We ran DFT (PBEsol) on polar o-Hf0.5Zr0.5O2 with 6.25% of the cations replaced by Sr and 3.12% of the O sites left vacant as compensation ((111) film at 0% biaxial strain, one quasi-random Hf15Zr15Sr2O62 cell, uniform polarization reversal with the polar and spacer layers swapping roles) (remark: not checked against measurements) and found that its ferroelectric switching barrier is 53.9 meV per formula unit, its ΔE(reversed − initial), same dopant site occupancy is 51.8 meV per formula unit and its half the switched polarization along c is 39.5 μC cm⁻².
When WOCl4(ads) → WCl4(ads) + O(ads) on WSi2(112) (tetragonal, Si termination, H precoverage 7.2 nm⁻²) (1.24 nm² cell) is calculated with optB88-vdW//rev-vdW-DF2 (remark: the same calculation in rev-vdW-DF2 missed its lab check on clean surfaces' barriers; the layer rearranges into a higher form than its reference, and a lower one may exist; any barrier to entering the layer is left out; DFT didn't follow the whole path), the apparent activation barrier, referenced to the gas-phase reactant is -0.25 eV.
When the reaction Pt(cyclo[CCHCHCHCH])* → Pt* + cyclo[CCHCHCHCH]* on Pt(111) is calculated with RPBE//rev-vdW-DF2 (remark: this method puts whole depositions too far uphill; an adsorbate's ring lies on the surface, and has nearly left its metal), the ΔE_rxn (species adsorbed separately) is 0.65 eV.
When the recoil ejection of Hf(NH3) from the surface of aminated monoclinic HfO2(001), with 3.8 bridging NH2 and 3.8 bridging OH per nm², then modified (added HF: 0.9 per nm²) (kick along the outward normal to the group Hf(NH3) as a whole, which has 5 Hf-O and 1 Hf-F bonds to the surface and whose Hf lies 2.72 Å below the highest atom, 1.06 nm² cell at 0 K, one trajectory after a recoil of 19.27 eV, the departing fragment being the kicked atoms with any ligands that hung on them, less any that have broken away) is calculated with r²SCAN molecular dynamics (remark: may be off, as the trajectory didn't conserve energy well), the vertical rise of the escaping fragment at 11.8 fs is 0.51 Å, the vertical rise of the escaping fragment at 25.3 fs is 1.04 Å, the vertical rise of the escaping fragment at 38.8 fs is 1.52 Å, the vertical rise of the escaping fragment at 55.3 fs is 2.03 Å, the vertical rise of the escaping fragment at 74.8 fs is 2.52 Å and the vertical rise of the escaping fragment at 98.8 fs is 3.00 Å.
We ran DFT (r2SCAN) on one impact of a neutral 25 eV F atom on bare Si(100), with buckled dimers (p(2×2)) (incident along the normal, on a line that passes 1.79 Å from Si at the top and 0.84 Å from Si 1.4 Å below the top, slab at 0 K) (remark: not checked against measurements; not converged with the k-mesh; one trajectory, not a mean) and found that its ΔE_final of the relaxed F-holding slab and everything that left it, at rest, relative to the untouched slab plus free F is -1.59 eV.
We ran ωB97M-V/C-PCM//B3LYP-D4 on the wet-etch step in which aqueous OH⁻ breaks the Al-P bond of the AlP cluster model Al(OH)2(H2O)-PH2 (3 further explicit waters, etchant at 1 mol/L, hydrolysis) (remark: this method missed its lab check; the metal has fewer neighbors than in many solids, so may react far more easily than its film; the metal may hold too few waters; ωB97M-V's barriers on metals are below measured ones) and found that its Gibbs free energy barrier at 25 °C (largest rise from the reactants or any preceding minimum) is 36.2 kJ/mol and its log10(k_Eyring/s⁻¹) per bond at 25 °C with 1 mol/L etchant is 6.4.
We ran DFT (r2SCAN) on an O atom (bonded to 3 In and 1 Zn; 2.63 Å from the defect) at interstitial H (charge -1; as a hydroxyl; nearest metals In at 2.5 Å, In at 2.5 Å, In at 2.7 Å, Zn at 2.8 Å and In at 2.9 Å) in amorphous ternary oxide containing indium and zinc in a mole ratio of 1 to 1 (remark: not checked against measurements; a learned potential made the glass; it may ionize in a larger cell; metals trap two of the electrons, and in HSE06 such forms are almost never as stable as charge +1; without the cell's charged background, about 0.2 eV higher per unit of positive charge; with the core hole its sign may differ) and found that its initial-state contribution to the O 1s binding energy shift from the average over O atoms in the defect-free film is 0.30 eV and its ΔE_B(O 1s, initial state) with respect to the same site in the defect-free cell is 0.16 eV.
We ran optB88-vdW//rev-vdW-DF2 on the reaction Ir(C2H4)2(acac)* → Ir(C2H4)(acac)* + C2H4* on Ir(211) precovered with 2.2 B per nm² (1.82 nm² cell, acac: acetylacetonate) (remark: the same calculation in rev-vdW-DF2 missed its lab check on clean surfaces' barriers; DFT didn't follow the whole path) and found that its apparent activation barrier, referenced to the gas-phase reactant is -2.88 eV.
We ran PBEsol on r²SCAN+rVV10 geometries on the TiN/o-Hf0.5Zr0.5O2/TiN stack in short circuit ((001)-oriented Pca2_1 film, N-terminated (111) electrodes) (8 cation planes thick, ordered alloy, rock-salt TiN strained to fit the film, abrupt single-domain model, polarization counted from cubic fluorite, with 1 O removed for each outermost cation at its top interface, polarized toward the top interface) (remark: the same calculation in HSE06 missed its lab check; an electrode reconstructed) and found that its conduction-band offset from the electrode Fermi level (P away from the interface) is 1.28 eV, its n-type Schottky barrier with polarisation pointing towards the interface is 0.50 eV, its hole barrier Φ_h at the interface with negative bound polarization charge is 2.71 eV and its p-type Schottky barrier with polarisation pointing towards the interface is 3.50 eV.
When an excess sulfur atom in a-WSi2 (in one cell, at the highest saddle of the easiest endless path, with nearby atoms Si 2.11, Si 2.13, W 2.31 Å away, without zero-point energy) is calculated with RPBE on rescaled r²SCAN geometries (remark: not checked against measurements; a most stable site has a host atom moved to another place, and a lower one may have been missed; for H in metallic glasses such barriers are mostly above the measured ones; a learned potential made the glass), the diffusion barrier is 3.13 eV.
When a defect pair of a substitutional fluorine impurity at the oxygen site and a substitutional calcium impurity at the lanthanum site in rhombohedral perovskite AlLaO3 (charge 0, atom: O with 2 Al at 1.88 to 1.89 Å, 1 Ca at 2.52 Å and 3 La at 2.56 to 2.78 Å, 2.5 Å from the defect) is calculated with HSE06 ΔSCF on r²SCAN geometries (remark: such values missed their lab check), the O 1s core-level shift relative to the perfect crystal is -0.08 eV.
We ran r²SCAN+rVV10 on a Pca2_1 ZrO2 (111) slab in vacuum (6 cation layers) (polar axis c, 1×2 cell, with 2 × (OH⁻ added on the positive face and H⁺ added on the negative face), doped with 2 La for Zr and 1 O vacancy per 92 Å² cell, dopants in the outermost cation layer at the polarization's positive face) (remark: this method missed its lab check) and found that its segregation energy, E(La at site) − E(La at slab centre) is -2.031 eV per La.